Calculated properties

Compound; Space group; Method; Remark; Highest zone-center phonon [cm⁻¹]
ordered Zr0.5Ti0.5GeSi; C2, #5; PET-OMAD-S (machine-learned potential); without LO-TO splitting; 366
ordered Rb0.5K0.5H; R-3m, #166; DFT-PBE; without LO-TO splitting; 734
NbVAs4; Cm, #8; DFT-PBE; without LO-TO splitting; 316
ordered InSe0.5S0.5; P63mc, #186; PET-OMat-S+D3(BJ) (machine-learned potential); without LO-TO splitting; 269
Nb2WCN2; Amm2, #38; SevenNet-l3i5 (machine-learned potential); without LO-TO splitting; 593
ordered Hf0.5Zr0.5N; P4/mmm, #123; PET-MAD-S 1.6 (machine-learned potential); without LO-TO splitting; 494
WRuO4; Cmmm, #65; DFT-PBEsol; without LO-TO splitting; 773
InGaNAs; P3m1, #156; DFT-PBEsol; without LO-TO splitting; 478
PtPdSn8; C222, #21; PET-OMat-S (machine-learned potential); without LO-TO splitting; 152
TiNbSi4; Amm2; PET-MAD-S 1.6 (machine-learned potential); without LO-TO splitting; 459
SnPtS2Se2; P2/m, #10; MACE-MPA-0+D3(BJ) (machine-learned potential); without LO-TO splitting; 300
HfZrTiN3; Imm2, #44; PET-OMat-S (machine-learned potential); without LO-TO splitting; 554
molybdenum diphosphide; C2/m, #12; MACE-MPA-0 (machine-learned potential); without LO-TO splitting; 332
Sb4Se3Te3; C2/m; MACE-MPA-0 (machine-learned potential); without LO-TO splitting; 183
SnGe2SeTe2; P3m1, #156; PET-OMAD-S (machine-learned potential); without LO-TO splitting; 162
ordered In0.5Ga0.5Sb; P3m1, #156; PET-MAD-S 1.6+D3(BJ) (machine-learned potential); without LO-TO splitting; 209